First-principles data

We ran r²SCAN+U+rVV10 on trigonal Co5O8 (cobalt oxide) (P-3m1) and found that its bulk modulus is 118 GPa. We ran DFT (r2SCAN) on orthorhombic Sc2Mn3Ge (scandium manganese germanide) (Ama2) and found that its bulk modulus is 72 GPa. We ran DFT (r2SCAN) on HfV2C2 (R-3m) and found that its bulk modulus is 224 GPa. When trigonal SrHgSn2P2 (strontium mercury tin phosphide) (P-3m1) is calculated with r²SCAN+rVV10, the bulk modulus is 38 GPa. We ran DFT (r2SCAN) on TiPt5Hg2 (I4/mmm) and found that its bulk modulus is 167 GPa. We ran r²SCAN+rVV10 on trigonal TlTiSbO6 (P312) and found that its bulk modulus is 159 GPa. Experimentally, Ge (diamond, Fd-3m) has a bulk modulus of 75 GPa (single crystal, adiabatic). We ran r²SCAN+rVV10 on rhombohedral Ge (R-3m) and found that its bulk modulus is 72 GPa. We ran DFT (r2SCAN) on Zn16Sn8Si8P31H (P1) and found that its bulk modulus is 74 GPa. We ran DFT (r2SCAN) on orthorhombic intermetallic LaPtIn2 (Cmcm) and found that its bulk modulus is 85 GPa. We ran DFT (r2SCAN) on orthorhombic SrNb8O14 (strontium niobium oxide) (Pbam) and found that its bulk modulus is 190 GPa. We ran DFT-LDA on tetragonal Mo2FeB2 (molybdenum iron boride) (P4/mbm) and found that its bulk modulus is 334 GPa. When Zr2MnSb3 (P-4m2) is calculated with DFT (r2SCAN), the bulk modulus is 89 GPa.